Simulation summary

| formula | symmetry | theory | theoretical minimum direct energy gap [eV] | theoretical band gap in the presence of spin-orbit coupling [eV] | theoretical minimum direct band gap with spin-orbit coupling [eV] |
|---|---|---|---|---|---|
| GeS$_4$Th | I4$_1$/amd | DFT-HSE06 | 2.08 | 1.89 | 2.02 |